Calculated properties

Within r²SCAN+rVV10, CrTiO₃ (R3̄) is found to have a formation enthalpy of -2.84 eV atom⁻¹. VMoF6 (R-3) was studied in r²SCAN, where its formation enthalpy equals -2.95 eV atom⁻¹.